Calculated properties

Compound  Space group  Functional  Result
Ga1 Ir1 Mn1 Rh1  F$\bar{4}$3m, cubic  r2SCAN meta-GGA  ε$_{2}$ at 0.5 eV excluding the intraband (Drude) term 30; ε$_{2}$ at 0.75 eV excluding the intraband (Drude) term 30; ε$_{2}$ at 1 eV excluding the intraband (Drude) term 27; ε$_{2}$ at 1.25 eV excluding the intraband (Drude) term 21; ε$_{2}$ at 1.5 eV excluding the intraband (Drude) term 19; ε$_{2}$ at 2 eV excluding the intraband (Drude) term 20
Pd2 Te6 Ti1  C2/m, monoclinic  r2SCAN+rVV10  ε$_{2}$ at 0.5 eV excluding the intraband (Drude) term 32; ε$_{2}$ at 0.75 eV excluding the intraband (Drude) term 25; ε$_{2}$ at 1 eV excluding the intraband (Drude) term 20; ε$_{2}$ at 1.25 eV excluding the intraband (Drude) term 23; ε$_{2}$ at 1.5 eV excluding the intraband (Drude) term 19; ε$_{2}$ at 2 eV excluding the intraband (Drude) term 20
Au5 Cu1  P$\bar{6}$2m, hexagonal  r2SCAN meta-GGA  ε$_{2}$ at 3 eV excluding the intraband (Drude) term 6.9; ε$_{2}$ at 5 eV excluding the intraband (Drude) term 4.6
Ba1 Ni1 Rh1 Sr1  R3m, rhombohedral  r2SCAN+rVV10  ε$_{2}$ at 0.5 eV excluding the intraband (Drude) term 15; ε$_{2}$ at 0.75 eV excluding the intraband (Drude) term 21; ε$_{2}$ at 1 eV excluding the intraband (Drude) term 25; ε$_{2}$ at 1.25 eV excluding the intraband (Drude) term 21; ε$_{2}$ at 1.5 eV excluding the intraband (Drude) term 17; ε$_{2}$ at 2 eV excluding the intraband (Drude) term 12
Au3 Nb10 Rh1 Ta2  Pmmm, orthorhombic  r2SCAN meta-GGA  ε$_{2}$ at 3 eV excluding the intraband (Drude) term 16; ε$_{2}$ at 5 eV excluding the intraband (Drude) term 9.5
Al4 La2 Pt3 Si2  Cmmm, orthorhombic  r2SCAN meta-GGA  ε$_{2}$ at 0.5 eV excluding the intraband (Drude) term 84; ε$_{2}$ at 0.75 eV excluding the intraband (Drude) term 45; ε$_{2}$ at 1 eV excluding the intraband (Drude) term 28; ε$_{2}$ at 1.25 eV excluding the intraband (Drude) term 23; ε$_{2}$ at 1.5 eV excluding the intraband (Drude) term 16; ε$_{2}$ at 2 eV excluding the intraband (Drude) term 12
Al1 Ba3 O9 Sb2  P$\bar{3}$m1, trigonal  r2SCAN meta-GGA  ε$_{2}$ at 0.5 eV excluding the intraband (Drude) term 0.00; ε$_{2}$ at 0.75 eV excluding the intraband (Drude) term 0.00; ε$_{2}$ at 1 eV excluding the intraband (Drude) term 0.00; ε$_{2}$ at 1.25 eV excluding the intraband (Drude) term 0.00; ε$_{2}$ at 1.5 eV excluding the intraband (Drude) term 0.22; ε$_{2}$ at 2 eV excluding the intraband (Drude) term 2.1
Ag1 Au1 Mg4 Pd2  R$\bar{3}$m, rhombohedral  r2SCAN meta-GGA  ε$_{2}$ at 0.5 eV excluding the intraband (Drude) term 58; ε$_{2}$ at 0.75 eV excluding the intraband (Drude) term 27; ε$_{2}$ at 1 eV excluding the intraband (Drude) term 14; ε$_{2}$ at 1.25 eV excluding the intraband (Drude) term 7.3; ε$_{2}$ at 1.5 eV excluding the intraband (Drude) term 4.5; ε$_{2}$ at 2 eV excluding the intraband (Drude) term 4.9
Al3 Rh1 Y2  P6$_{3}$/mmc, hexagonal  r2SCAN meta-GGA  ε$_{2}$ at 0.5 eV excluding the intraband (Drude) term 57; ε$_{2}$ at 0.75 eV excluding the intraband (Drude) term 46; ε$_{2}$ at 1 eV excluding the intraband (Drude) term 37; ε$_{2}$ at 1.25 eV excluding the intraband (Drude) term 21; ε$_{2}$ at 1.5 eV excluding the intraband (Drude) term 19; ε$_{2}$ at 2 eV excluding the intraband (Drude) term 22
Au2 Ca4 Pt1  R$\bar{3}$m, rhombohedral  r2SCAN meta-GGA  ε$_{2}$ at 0.5 eV excluding the intraband (Drude) term 58; ε$_{2}$ at 0.75 eV excluding the intraband (Drude) term 88; ε$_{2}$ at 1 eV excluding the intraband (Drude) term 48; ε$_{2}$ at 1.25 eV excluding the intraband (Drude) term 23; ε$_{2}$ at 1.5 eV excluding the intraband (Drude) term 12; ε$_{2}$ at 2 eV excluding the intraband (Drude) term 5.6
CeRhSb  Pnma  r2SCAN meta-GGA  ε$_{2}$ at 3 eV excluding the intraband (Drude) term 13; ε$_{2}$ at 5 eV excluding the intraband (Drude) term 9.3
Hf1 Ni2 P4 Pd2 Zr2  Pm, monoclinic  r2SCAN meta-GGA  ε$_{2}$ at 3 eV excluding the intraband (Drude) term 14; ε$_{2}$ at 5 eV excluding the intraband (Drude) term 8.7